Simulation summary

crystal & symmetry & functional & calculated direct gap E$_{g}$^dir [eV] & calculated density [g/cm3] & ΔE vs. competing phases [meV atom⁻¹] \\
\hline
Ga2BiAs & I-42d & HSE06+D3 & 0.15 & 6.81 & 43 \\